Computed values

- Cd4Al6MoO16 (I-43m): r2SCAN 4d-projected electron count per Cd site in the occupied bands 9.9, Cd 4d-band center vs. VBM (occupied states) -5.92 eV, 3p-projected electron count per Al site in the occupied bands 0.7, Al 3p-band center vs. VBM (occupied states) -2.77 eV, 4d-projected electron count per Mo site in the occupied bands 3.4, Mo 4d-band center vs. VBM (occupied states) -3.08 eV
- RbTl3(SeO4)2 (P-3m1): r2SCAN 4p-projected electron count per Se site in the occupied bands 1.4, Se 4p-band center vs. VBM (occupied states) -5.38 eV, 2p-projected electron count per O site in the occupied bands 4.9, O 2p-band center vs. VBM (occupied states) -2.29 eV
- Sc3In2Al (P4/mmm): r2SCAN 3d-projected electron count per Sc site in the occupied bands 1.9, occupied Sc 3d band center relative to the Fermi level -1.51 eV, 5s-projected electron count per In site in the occupied bands 1.1, occupied In 5s band center relative to the Fermi level -5.95 eV, 5p-projected electron count per In site in the occupied bands 2.4, occupied In 5p band center relative to the Fermi level -2.60 eV
- TaNbVW (F-43m): r2SCAN 5d-projected electron count per W site in the occupied bands 5.1, occupied W 5d band center relative to the Fermi level -2.06 eV
- Hf3NiCu2Al3 (P-62m): r2SCAN 3p-projected electron count per Al site in the occupied bands 2.6, occupied Al 3p band center relative to the Fermi level -3.18 eV
- NbV3C2P2 (P3m1): r2SCAN 4d-projected electron count per Nb site in the occupied bands 4.2, 3d-projected electron count per V site in the occupied bands 3.9, occupied V 3d band center relative to the Fermi level -3.14 eV, 2p-projected electron count per C site in the occupied bands 3.3, occupied C 2p band center relative to the Fermi level -4.66 eV, 3p-projected electron count per P site in the occupied bands 3.6
- VP5O15 (P21/m): r²SCAN+rVV10 3d-projected electron count per V site in the occupied bands 2.9, occupied V 3d band center relative to the Fermi level -4.03 eV, 3p-projected electron count per P site in the occupied bands 1.0, occupied P 3p band center relative to the Fermi level -6.48 eV, 2p-projected electron count per O site in the occupied bands 4.8, occupied O 2p band center relative to the Fermi level -4.09 eV
- Ba2YFeO5 (P21/c): r²SCAN+U 2p-projected electron count per O site in the occupied bands 5.2, O 2p-band center vs. VBM (occupied states) -1.78 eV
- RbCoFe2Br8 (P1): r²SCAN+U+rVV10 4p-projected electron count per Rb site in the occupied bands 6.0, Rb 4p-band center vs. VBM (occupied states) -9.98 eV, 3d-projected electron count per Co site in the occupied bands 7.3, Co 3d-band center vs. VBM (occupied states) -4.03 eV, 3d-projected electron count per Fe site in the occupied bands 6.1, Fe 3d-band center vs. VBM (occupied states) -4.96 eV
- Y5Al2Sn (I4/mcm): r2SCAN 5p-projected electron count per Sn site in the occupied bands 3.3, occupied Sn 5p band center relative to the Fermi level -2.18 eV
- Sc4In3Sn (Pmm2): r2SCAN 5s-projected electron count per Sn site in the occupied bands 1.4, occupied Sn 5s band center relative to the Fermi level -7.64 eV, 5p-projected electron count per Sn site in the occupied bands 3.2, occupied Sn 5p band center relative to the Fermi level -2.52 eV
- Ba2AuAl4Si3 (P-4m2): r2SCAN 3p-projected electron count per Si site in the occupied bands 3.2, occupied Si 3p band center relative to the Fermi level -3.47 eV
- Ba2LaGaSe5 (Cmc21): r²SCAN+rVV10 5p-projected electron count per Ba site in the occupied bands 6.0, Ba 5p-band center vs. VBM (occupied states) -12.09 eV, 5d-projected electron count per La site in the occupied bands 1.8, 4f-projected electron count per La site in the occupied bands 0.2, La 4f-band center vs. VBM (occupied states) -0.86 eV, 4s-projected electron count per Ga site in the occupied bands 1.1
- MgCu3Al9 (C2/m): r2SCAN 3d-projected electron count per Cu site in the occupied bands 9.7, occupied Cu 3d band center relative to the Fermi level -4.37 eV, 3p-projected electron count per Al site in the occupied bands 2.3, occupied Al 3p band center relative to the Fermi level -4.50 eV
- KAsOF4 (P21/c): r2SCAN 3p-projected electron count per K site in the occupied bands 6.0, K 3p-band center vs. VBM (occupied states) -10.04 eV, 4s-projected electron count per As site in the occupied bands 0.6, As 4s-band center vs. VBM (occupied states) -9.40 eV, 4p-projected electron count per As site in the occupied bands 1.0, As 4p-band center vs. VBM (occupied states) -5.45 eV
- CoSeO4·H2O (C2/c): r²SCAN+U 2p-projected electron count per O site in the occupied bands 5.0, O 2p-band center vs. VBM (occupied states) -3.46 eV
- Sc6IrSe2 (P-62m): r2SCAN 3d-projected electron count per Sc site in the occupied bands 1.9, occupied Sc 3d band center relative to the Fermi level -1.81 eV, 5d-projected electron count per Ir site in the occupied bands 8.1, occupied Ir 5d band center relative to the Fermi level -3.36 eV, 4p-projected electron count per Se site in the occupied bands 4.7, occupied Se 4p band center relative to the Fermi level -5.16 eV
- Pd5PtSn4 (Immm): r2SCAN 4d-projected electron count per Pd site in the occupied bands 9.4, occupied Pd 4d band center relative to the Fermi level -3.09 eV, 5d-projected electron count per Pt site in the occupied bands 9.1, occupied Pt 5d band center relative to the Fermi level -4.05 eV, 5s-projected electron count per Sn site in the occupied bands 1.4, occupied Sn 5s band center relative to the Fermi level -7.95 eV
- Cs3ThU3Se8 (R-3m): r²SCAN+rVV10 5p-projected electron count per Cs site in the occupied bands 6.0, occupied Cs 5p band center relative to the Fermi level -10.15 eV, 6d-projected electron count per Th site in the occupied bands 2.3, 5f-projected electron count per Th site in the occupied bands 0.6, occupied Th 5f band center relative to the Fermi level -2.91 eV, 6d-projected electron count per U site in the occupied bands 2.0
- KPb2YI8 (P2/m): r²SCAN+rVV10 3p-projected electron count per K site in the occupied bands 6.0, K 3p-band center vs. VBM (occupied states) -12.69 eV, 6s-projected electron count per Pb site in the occupied bands 2.0, Pb 6s-band center vs. VBM (occupied states) -6.90 eV, 6p-projected electron count per Pb site in the occupied bands 1.5, 4d-projected electron count per Y site in the occupied bands 1.8
- Ba4TaP4 (P42/nmc): r²SCAN+rVV10 5p-projected electron count per Ba site in the occupied bands 6.0, occupied Ba 5p band center relative to the Fermi level -14.21 eV, 5d-projected electron count per Ta site in the occupied bands 4.0, 3p-projected electron count per P site in the occupied bands 4.5, occupied P 3p band center relative to the Fermi level -2.75 eV
- Ca3Au2Sb2 (C2/m): r²SCAN+rVV10 5d-projected electron count per Au site in the occupied bands 9.8, occupied Au 5d band center relative to the Fermi level -4.57 eV, 5s-projected electron count per Sb site in the occupied bands 1.8, occupied Sb 5s band center relative to the Fermi level -9.37 eV, 5p-projected electron count per Sb site in the occupied bands 4.5, occupied Sb 5p band center relative to the Fermi level -2.43 eV
- Y2AgZnAs2O2 (P-4m2): r2SCAN 4d-projected electron count per Y site in the occupied bands 1.4, occupied Y 4d band center relative to the Fermi level -4.27 eV, 4d-projected electron count per Ag site in the occupied bands 9.8, occupied Ag 4d band center relative to the Fermi level -4.95 eV, 3d-projected electron count per Zn site in the occupied bands 10, occupied Zn 3d band center relative to the Fermi level -7.28 eV
- Ba3CaGe2O6 (P-3m1): r2SCAN 5p-projected electron count per Ba site in the occupied bands 5.9, Ba 5p-band center vs. VBM (occupied states) -12.23 eV, 4s-projected electron count per Ge site in the occupied bands 1.2, Ge 4s-band center vs. VBM (occupied states) -5.46 eV, 4p-projected electron count per Ge site in the occupied bands 1.6, Ge 4p-band center vs. VBM (occupied states) -2.97 eV